r²SCAN predicts that lithium aluminate (Pna21) has an electron effective mass of 0.48 electron masses. GGA-PBE gives Ge substituting for Ga (site 2 of 3) in Ga3Al3N5P (P3m1) (1 in 9) a lattice constant a of 3.274 Å, a lattice constant c of 16.26 Å, a mean distance from the doped site to its 4 nearest neighbours of 1.941 Å and a change in volume per atom of 0.898 %. PBE+rVV10L gives SRO (Pnma) (remark: doubtful: it includes the strain energy of another functional's geometry) a formation energy of -1.9 eV per atom. r²SCAN gives GeSi2 (P-3m1) (under +1% of biaxial strain in the (0001) plane ({111} on the underlying cubic axes)) a computed widest gap near the Fermi level of 0.710 eV and a computed gap between filled and empty levels of 0.710 eV.